Na5InS4 [P21] was studied in HSE06 hybrid DFT, where its calculated band gap equals 3.01 eV.
Within HSE06 hybrid DFT, K2MnIO6 [I4/mmm, tetragonal] is found to have a calculated band gap of 1.21 eV.